Simulation summary

We ran PBEsol ΔSCF on r²SCAN+rVV10 geometries on a Cl atom (in Cl4Ta; bonded to Ta; one of 2 alike) of the adsorbed product of the step O-H* + TaCl5 → O-TaCl4* + HCl on hydroxylated m-HfO2(001) at a bridging OH coverage of 7.6 nm⁻² (coverage = 0.95/nm2) (remark: not checked against measurements; the product may have lower forms) and found that its Cl 2p3/2 CLS relative to gas-phase TaCl5 (Cl bonded to Ta, averaged over 5 atoms) is -2.16 eV.
When a Cl atom (bonded to Sn; one of 2 alike) of intact adsorbed SnCl4 on Ir(111) surface with a 1/4 ML (2×2) oxygen overlayer in fcc hollow sites (coverage = 0.98/nm2) is calculated with PBEsol ΔSCF on r²SCAN+rVV10 geometries (remark: not checked against measurements; at best metastable, as a reacted form is lower), the Cl 2p3/2 binding energy shift relative to Cl bonded to Sn in gas-phase SnCl4 (work function of the adsorbate-free surface added) is -2.74 eV.
We ran RPBE ΔSCF on r²SCAN+rVV10 geometries on a Cl atom (bonded to Hf, and to Mo of the surface) of intact adsorbed HfCp2Cl2 on Mo(110)-(2×1)-O (θ = 1/2, 3-fold hollow sites) (coverage = 0.89/nm2) (remark: not checked against measurements) and found that its core-level Cl 2p3/2 binding-energy shift (relative to Cl bonded to Hf in gaseous HfCp2Cl2, after adding the adsorbate-free surface's work function) is -0.42 eV.
When a Cl atom (in Cl2Si; bonded to Si; accepting an H bond from O; Cl-Si 2.23 Å) of the adsorbed product of the step O-H* + O-SiCl3* → (O)2SiCl2* + HCl (earlier: SiCl4 binds at O-H and loses Cl as HCl) on hydroxylated α-Al2O3(0001), with 15.3 bridging OH per nm² (coverage 0.73 per nm²) is calculated with PBEsol ΔSCF on r²SCAN+rVV10 geometries (remark: not checked against measurements; the product may have lower forms), the Cl 2p3/2 XPS chemical shift referenced to the Cl atom bonded to Si in the free SiCl4 molecule is -4.00 eV.
When a Cl atom (in ClF, which has no bond to the surface; bonded to F; accepting an H bond from O) of reacted ClF3 (split into ClF2 (on La) and F (on La)) on hydroxylated hexagonal La2O3(0001), with 10.0 OH per nm² (coverage 0.83 per nm²) is calculated with HSE06 ΔSCF on r²SCAN+rVV10 geometries (remark: not checked against measurements; one of several forms of this termination; the surface is metastable, as it has a lower form; other products may be lower; a little less sure, as it converged slowly), the Cl 2p3/2 XPS peak shift in binding energy, referenced to Cl with 3 bonded F neighbours in ClF3 vapour is -8.05 eV.
When a Cl atom (in Cl2Hf; bonded to Hf, and to Zr of the surface) of the adsorbed product of the step O-H* + O-HfCl3* → (O)2HfCl2* + HCl (earlier: HfCl4 binds at O-H and loses Cl as HCl) on hydroxylated monoclinic ZrO2(-111), with 4.5 bridging OH per nm² (coverage 0.75 per nm²) is calculated with PBEsol ΔSCF on r²SCAN+rVV10 geometries (remark: not checked against measurements; the product may have lower forms), the Cl 2p3/2 XPS chemical shift referenced to the Cl atom bonded to Hf in the free HfCl4 molecule is -2.88 eV.
When a Cl atom (bonded to Hf; one of 2 alike) of intact adsorbed HfCl4 on GaN(10-10), with one NH2 on each top Ga and one H on each top N (coverage 1.01 per nm²) is calculated with PBEsol ΔSCF on r²SCAN+rVV10 geometries (remark: not checked against measurements), the Cl 2p3/2 XPS chemical shift referenced to the Cl atom bonded to Hf in the free HfCl4 molecule is -3.60 eV.
When a Cl atom (bonded to Ti of the surface; one of 2 alike) of reacted WCl6 (split into Cl4W (on N and Ti) and 2 × Cl (on Ti)) on clean TiN(100) surface (coverage = 0.86/nm2) is calculated with PBEsol ΔSCF on r²SCAN+rVV10 geometries (remark: not checked against measurements; other products may be lower), the Cl 2p3/2 binding energy shift relative to Cl bonded to W in gas-phase WCl6 (work function of the adsorbate-free surface added) is -4.96 eV.
When a Cl atom (in Cl4W; bonded to W, and to Rh of the surface; one of 3 alike) of the adsorbed product of the step WCl5 → WCl4* + Cl* on pristine rhodium (111) substrate (coverage = 1.01/nm2) is calculated with r²SCAN ΔSCF on r²SCAN+rVV10 geometries (remark: not checked against measurements; the product may have lower forms), the Cl 2p3/2 binding energy shift relative to Cl bonded to H in gas-phase HCl (work function of the adsorbate-free surface added) is -3.59 eV, the Cl 2p3/2 BE shift, initial-state part (adsorbate-free surface WF added, reference: Cl bonded to H in gas-phase HCl) is 0.85 eV and the Cl 2p3/2 BE shift due to final-state effects, referenced to Cl bound to H in HCl vapor (WF of the adsorbate-free surface added to the BE) is -4.44 eV.
When a Cl atom (bonded to W, and to 2 Co of the surface; one of 3 alike) of intact adsorbed WCl5 on bare Co(0001) (coverage 1.19 per nm²) is calculated with r²SCAN ΔSCF on r²SCAN+rVV10 geometries (remark: not checked against measurements), the Cl 2p3/2 binding energy shift relative to Cl bonded to H in gas-phase HCl (work function of the adsorbate-free surface added) is -3.33 eV, the Cl 2p3/2 BE shift, initial-state part (adsorbate-free surface WF added, reference: Cl bonded to H in gas-phase HCl) is 1.04 eV and the Cl 2p3/2 BE shift due to final-state effects, referenced to Cl bound to H in HCl vapor (WF of the adsorbate-free surface added to the BE) is -4.37 eV.
When a Cl atom (in Cl3Ti; bonded to Ti) of the adsorbed product of the step TiCl4 → TiCl3* + Cl* on pristine tungsten (110) substrate (coverage = 0.88/nm2) is calculated with PBEsol ΔSCF on r²SCAN+rVV10 geometries (remark: not checked against measurements; the product may have lower forms), the Cl 2p3/2 binding energy shift relative to Cl bonded to Ti in gas-phase TiCl4 (work function of the adsorbate-free surface added) is -2.75 eV.
When a Cl atom (bonded to Ta; Cl-Ta 2.35 Å) of intact adsorbed TaCl5 on bare Pnma-NiSi(010) (shortest cell edge along b) (coverage = 0.89/nm2) is calculated with r²SCAN ΔSCF on r²SCAN+rVV10 geometries (remark: not checked against measurements; the thin slab distorts; the surface is metastable, as it has a lower form; at best metastable, as a reacted form is lower; a charge-transfer final state, so the main line may lie higher), the ΔE_B(Cl 2p3/2) + Φ(adsorbate-free surface), relative to the average over 5 Cl bonded to Ta in gaseous TaCl5 is -3.15 eV and the final-state (screening) part of the Cl 2p3/2 shift (relative to Cl bonded to Ta in gaseous TaCl5, a mean over 5 such atoms, after adding the adsorbate-free surface's work function) is -2.10 eV.
When a Cl atom (in C2H6ClSi; bonded to Si, and to Si of the surface) of reacted SiMe3Cl (split into C2H6ClSi (on C and Si) and CH3 (on Si)) on 4H-SiC (11-20), clean (coverage = 0.93/nm2) is calculated with PBEsol ΔSCF on r²SCAN+rVV10 geometries (remark: not checked against measurements; other products may be lower), the core-level shift (CLS) of Cl 2p3/2 with respect to Cl bound to Si in the free chlorotrimethylsilane molecule is 0.47 eV.
When a Cl atom (in AlCl2; bonded to Al; one of 2 alike) of the adsorbed product of the step O-H* + AlCl3 → O-AlCl2* + HCl on Ge(100)-(2×1) with one OH and one H coadsorbed on each dimer in a non-alternating arrangement along the row (coverage = 0.78/nm2) is calculated with r²SCAN ΔSCF on r²SCAN+rVV10 geometries (remark: not checked against measurements; the product may have lower forms), the Cl 2p3/2 XPS chemical shift referenced to the Cl atom bonded to Al in the free AlCl3 molecule is -2.76 eV, the Cl 2p3/2 BE shift, initial-state part (reference: Cl bonded to Al in gas-phase AlCl3) is -1.55 eV and the Cl 2p3/2 core-level shift minus its initial-state part, relative to Cl bonded to Al in gas-phase AlCl3 is -1.21 eV.
We ran r²SCAN ΔSCF on r²SCAN+rVV10 geometries on a Cl atom (bonded to Mo; Cl-Mo 2.25 Å; one of 2 alike) of intact adsorbed MoOCl4 on dimerized Si(100) (2×1) with a monolayer of H, one on each dimer atom (coverage = 0.85/nm2) (remark: not checked against measurements; partly dissociated, with a bond stretched by over 18%; at best metastable, as a reacted form is lower; a bond of the surface opens; less sure, as electrons probably drifted into a level that the hole pulls down) and found that its Cl 2p3/2 XPS chemical shift referenced to the Cl atom bonded to Mo in the free MoOCl4 molecule is -2.31 eV and its Cl 2p3/2 core-level shift minus its initial-state part, relative to Cl bonded to Mo in gas-phase MoOCl4 is -1.08 eV.
When a Cl atom (in Cl4Mo; bonded to Mo, and to 2 Cu of the surface; one of 2 alike) of the adsorbed product of the step MoCl5 → MoCl4* + Cl* on bare Cu(110) (coverage 0.93 per nm²) is calculated with RPBE ΔSCF on r²SCAN+rVV10 geometries (remark: not checked against measurements; the product may have lower forms), the Cl 2p3/2 binding energy shift relative to Cl bonded to H in gas-phase HCl (work function of the adsorbate-free surface added) is -4.25 eV.
When a Cl atom (in BCl2; bonded to B, and to Al of the surface) of the adsorbed product of the step BCl3 → BCl2* + Cl* on pristine aluminum (111) substrate (coverage = 0.91/nm2) is calculated with r²SCAN ΔSCF on r²SCAN+rVV10 geometries (remark: not checked against measurements; the product may have lower forms), the Cl 2p3/2 binding energy shift relative to Cl bonded to B in gas-phase BCl3 (work function of the adsorbate-free surface added) is -3.37 eV, the Cl 2p3/2 BE shift, initial-state part (adsorbate-free surface WF added, reference: Cl bonded to B in gas-phase BCl3) is -0.25 eV and the Cl 2p3/2 BE shift due to final-state effects, referenced to Cl bound to B in BCl3 vapor (WF of the adsorbate-free surface added to the BE) is -3.12 eV.
When a Cl atom (in Cl3Si; bonded to Si; one of 3 alike) of reacted SiHCl3 (split into Cl3HOSi (with OH from the slab, with no bond to the surface) and H (on Si)) on (OH + H)/Si0.5Ge0.5(100) (Si–OH and Ge–H on each dimer, alternate sides of the row) (coverage = 0.82/nm2) is calculated with HSE06 ΔSCF on r²SCAN+rVV10 geometries (remark: not checked against measurements; one random arrangement of the alloy; other products may be lower), the Cl 2p3/2 XPS chemical shift referenced to the Cl atom bonded to Si in the free SiHCl3 molecule is -1.64 eV.